Simulation summary

We ran r2SCAN + a Boltzmann size-effect model on S-phase Al₂CuMg ((101) top surface, current along [10-1], single crystal with fully diffuse surfaces) (remark: not checked against measurements; its bulk resistivity comes from a calculation that missed its lab check) and found that its resistivity at 295 K for a film thickness of 5 nm is 19.1 μΩ cm, its resistivity at 295 K for a film thickness of 10 nm is 12.4 μΩ cm and its resistivity at 295 K for a film thickness of 20 nm is 8.76 μΩ cm.
We ran harmonic transition-state theory on RPBE//rev-vdW-DF2 on the reaction C2H6* → C2H5* + H* on Si/Ti-terminated Ti5Si3(0001) (remark: its magnetic state may differ from rev-vdW-DF2's; the program warned about an electronic state) and found that its log10 of the reverse rate coefficient in s⁻¹ per surface site at 300 °C, for unit coverages of the reacting species is -5.4 and its log10 of the reactive sticking probability at 300 °C is -10.6.
We ran LAK on r2SCAN geometries on an In atom (bonded to 5 O; to 4 O without the defect; 2.72 Å from the defect) at interstitial H (charge -1; as a hydroxyl; nearest metals Zn at 2.4 Å, Zn at 2.6 Å, In at 2.7 Å, In at 2.7 Å and Zn at 2.8 Å) in amorphous mixed oxide of indium, gallium and zinc in the atomic proportions 2:1:3 (remark: such values missed their lab check, which had only other elements; a learned potential made the glass; it may ionize in a larger cell; metals trap two of the electrons, and in HSE06 such forms are almost never as stable as charge +1; includes a lasting rearrangement of the glass) and found that its ¹¹⁵In C_Q is -267 MHz.
When an O atom (bonded to 2 In and 2 Ga; 2.45 Å from the defect) at interstitial H (charge -1; as H on metal; nearest metals In at 1.8 Å, In at 1.8 Å, Ga at 2.7 Å, Ga at 3.1 Å and In at 3.2 Å) in amorphous InGaZnO4 is calculated with HSE06 on r2SCAN geometries (remark: such values missed their lab check; a learned potential made the glass; usually not the lowest form at this charge), the nuclear quadrupole coupling constant C_Q of ¹⁷O is 1.89 MHz.
When zb-GaN with 12.5% of the cations replaced by Be and 4.17% of the N sites left vacant for charge compensation (stress-free, one quasi-random Ga42Be6N46 cell) is calculated with r2SCAN+rVV10 (remark: not checked against measurements), the E − E_wz is 36.5 meV per formula unit.
We ran rev-vdW-DF2//r2SCAN+rVV10 on bis(ethylcyclopentadienyl)ruthenium adsorbed on a full inhibitor layer of dichlorodimethylsilane (bound by SiMe2Cl2 + H* → SiC2H6Cl* + HCl; 2.8 per nm²) on amorphous SiO2 with 4.1 OH per nm² (1.45 nm² cell) (remark: not checked against measurements; one patch of a glass that a learned potential made; the slab has a lower form) and found that its molecular E_ads, negative for exothermic adsorption is -0.56 eV.
When the aqueous equilibrium [Zn(OH)(H2O)5]⁺ ⇌ [Zn(OH)2(H2O)3] + H2O + H⁺ is calculated with LC-ωPBE-D3(BJ)/SMD//B3LYP-D4 with no outer waters and a literature proton hydration energy (remark: the same calculation in ωB97M-V/SMD missed its lab check; the method's mean absolute error on like measurements is 4.1 log units), the dissociation constant (pKa, 25 °C) is 8.8.
We ran r2SCAN ΔSCF on r2SCAN+rVV10 geometries on an O atom (bonded to C, and to Ru of the surface) of intact adsorbed tBuCOOH on bare Ru(0001) (coverage 0.99 per nm²) (remark: its lab check passed, but had no case like this) and found that its binding energy E_b of the oxygen 1s level with respect to the Fermi energy after calibration to one experimental line is 532.20 eV.
We ran r2SCAN on TaPd (P4/nmm) (r2SCAN structure) and found that its ballistic conductance per unit area across the (001) plane is 0.446 ×10¹⁵ S/m², its ballistic conductance per unit area across the (100) plane is 0.717 ×10¹⁵ S/m², its ballistic conductance per unit area across the (110) plane is 0.676 ×10¹⁵ S/m², its ballistic conductance per unit area across the (101) plane is 0.661 ×10¹⁵ S/m² and its ballistic conductance per unit area across the (111) plane is 0.658 ×10¹⁵ S/m².
We ran r2SCAN on a free-standing 2.9 nm thick (110) film of Mo (Im-3m) (13 atomic layers) and found that its density of states at the Fermi level is 0.620 states/(eV atom).
We ran scalar-relativistic PBE0 on the isolated neutral Br–Cs diatomic system (lowest electronic state found, relative to the separate atoms) (remark: not checked against measurements) and found that its E_int at R = 2.2 Å is 0.382 eV, its E_int at R = 2.4 Å is -2.082 eV and its E_int at R = 2.6 Å is -3.336 eV.
When water attack on Si(SiH₃)₃-H (a cluster analogue of silicon) with Si–H bond rupture in aqueous media (3 further explicit waters, in pure water, associative path) is calculated with ωB97M-V/SMD//B3LYP-D4 (remark: this method missed its lab check), the Gibbs free energy of association of the separated reactants into the reactant complex at 25 °C is 22.3 kJ/mol, the relative Gibbs energy of the intermediate adduct (25 °C, separated reactants taken as zero) is 125.9 kJ/mol, the relative Gibbs free energy of transition state 2 at 25 °C (Si–H bond cleavage plus 2 H transfers, separated reactants = 0) is 145.2 kJ/mol and the relative Gibbs energy of the post-reaction complex (25 °C, separated reactants as zero) is -19.0 kJ/mol.
When aqueous Si–N hydrolysis of the Si(NH₂)₂F-NH₂ cluster model of SiN_x with water as the attacking species (3 further explicit waters, in pure water, an alternative to the lowest path found, associative path) is calculated with DLPNO-CCSD(T)/CBS//B3LYP-D4 plus ωB97M-V/SMD solvation (remark: this method missed its lab check; ωB97M-V's Si-N barriers are far below those from measured etch rates), the maximum Gibbs energy rise from the reactants or any minimum to a later transition state at 25 °C is 79.2 kJ/mol.
We ran optB88-vdW//rev-vdW-DF2 on an adlayer of dmap on Ni/Si-terminated NiSi(010) (axes b < a < c) (1.16 nm² cell, dmap: 1-dimethylamino-2-propoxide) (remark: not checked against measurements) and found that its mean energy of formation per adspecies at a surface density of 0.9 nm⁻², relative to CH₄, H₂O, NH₃ and H₂ gases is 2.19 eV, its mean energy of formation per adspecies at a surface density of 1.7 nm⁻², relative to CH₄, H₂O, NH₃ and H₂ gases is 2.33 eV, its mean energy of formation per adspecies at a surface density of 2.6 nm⁻², relative to CH₄, H₂O, NH₃ and H₂ gases is 2.52 eV, its mean energy of formation per adspecies at a surface density of 3.5 nm⁻², relative to CH₄, H₂O, NH₃ and H₂ gases is 2.79 eV and its mean energy of formation per adspecies at a surface density of 4.3 nm⁻², relative to CH₄, H₂O, NH₃ and H₂ gases is 3.21 eV.
We ran PBEsol ΔSCF on r2SCAN+rVV10 geometries on an O atom (bonded to Ru; one of 2 alike) of intact adsorbed RuO4 on (2×1)-reconstructed Si(100) surface with each dimer atom capped by one Cl (coverage 0.85 per nm²) (remark: its lab check passed, but had no case like this; at best metastable, as a reacted form is lower; a bond of the surface opens; less sure, as electrons probably drifted into a level that the hole pulls down) and found that its O 1s BE (vs. E_vac of the adsorbate-free surface, one-point calibration to experiment) is 536.54 eV.
We ran r2SCAN on RhBi₃ (Pnma) (r2SCAN structure, axes b < a < c) (remark: without dispersion, so weakly bound layers or chains may lie too far apart) and found that its ⟨v_F⟩ is 4.96 ×10⁵ m/s.
We ran r2SCAN + transition-state theory on oxygen vacancy in amorphous In–Zn–O (In:Zn = 1:1) (162-atom sample no. 6) (remark: a learned potential made the glass; not checked against measurements) and found that its log10 of the defect diffusion coefficient in cm²/s at 100 °C, with the Fermi level at the CBM and trapping at charge 0 is -18.8, its log10 of the defect diffusion coefficient in cm²/s at 200 °C, with the Fermi level at the CBM and trapping at charge 0 is -15.4, its log10 of the defect diffusion coefficient in cm²/s at 300 °C, with the Fermi level at the CBM and trapping at charge 0 is -13.2 and its log10 of the defect diffusion coefficient in cm²/s at 400 °C, with the Fermi level at the CBM and trapping at charge 0 is -11.6.
We ran transition-state theory on HSE06-D3(BJ)//r2SCAN+rVV10 on the reaction C4H9S* + H* → BuSH at a full inhibitor layer of butanethiol (bound by BuSH + OH* → C4H9S* + H2O; 2.7 per nm²) on amorphous TiO₂ with 4.1 OH per 100 Å² of surface (1.46 nm² cell) (remark: r2SCAN+rVV10 missed its lab check on layers' densities and losses; a higher saddle may lie on the way; one patch of a glass that a learned potential made; the loss may only thin the layer; the reference surface relaxed to a lower form) and found that its log₁₀ of the net reaction rate per surface site (s⁻¹) at 150 °C, side reactions ignored is 2.9, its log₁₀ of the net reaction rate per surface site (s⁻¹) at 250 °C, side reactions ignored is 4.8, its log₁₀ of the net reaction rate per surface site (s⁻¹) at 350 °C, side reactions ignored is 6.1 and its log₁₀ of the net reaction rate per surface site (s⁻¹) at 450 °C, side reactions ignored is 7.0.
We ran RPBE on substitutional Cr (Cr_Co) in fcc cobalt (remark: this method missed its lab check) and found that its Ω_rel is 0.7 Å^3, its dE_f/dε for biaxial strain in the (111) plane, tension positive is -11 meV/% and its dE_f/dε (uniaxial stress ∥ [100], tensile ε > 0) is -2 meV/%.
When BaSnO₃ perovskite ((001) film at +2% biaxial strain, space group P4/mmm, pseudocubic axes a ≤ b) is calculated with PBEsol on r2SCAN+rVV10 geometries (remark: this method missed its lab check), the aa component of the electronic dielectric tensor is 5.22, the ε^∞_bb is 5.22 and the clamped-ion dielectric constant in the c direction is 5.12.
When an Au interstitial (Auᵢ) in α-aluminum oxide (R3̄c) (net spin 0 μB at charge +1 and 1 μB at charge 0, in a metastable form at charge +1) is calculated with r2SCAN (remark: one charge is never the lowest (negative U)), the offset ΔQ of the potential energy curve minima for charge states +1 and 0 is 3.50 amu^½ Å and the largest atom displacement on changing charge state, +1/0 is 0.21 Å.
When Ge_Se in free-standing monolayer 1T-PtSe₂ is calculated with r2SCAN+rVV10 (remark: an unsure charge correction; such values missed their lab check), the (−1/−2) level relative to the valence band maximum is 2.19 eV, the (−1/−2) level's depth below the conduction band minimum is -0.61 eV and the Fermi-level position of the -1/-2 charge-state transition, with the vacuum level as zero is -3.76 eV.
We ran r2SCAN+rVV10 on r2SCAN geometries on interstitially incorporated Cu in amorphous HfSiO₄ (mean over cells' lowest sites) (remark: not checked against measurements; a learned potential made the glass; a charge between them is left out, as it didn't stay on the guest) and found that its (+1/−1) level relative to the valence band maximum is 3.61 eV.
When a P vacancy (V_P) in zinc blende gallium(III) phosphide (F4̄3m) (charge -2, spin 1/2, about C2 symmetry, nucleus: P with 4 Ga at 2.36 to 2.39 Å, 6.39 Å from the atom with the most spin, mean of 2 alike) is calculated with HSE06 (remark: this charge is never the stable one), the N↑ − N↓ in the atom's Voronoi cell is 0.014 electrons, the spin-up minus spin-down s occupation in the atom's PAW sphere is 0.003 electrons, the atomic p spin population ρ_p (PAW sphere) is 0.004 electrons and the d-orbital spin population in the atom's PAW sphere is 0.001 electrons.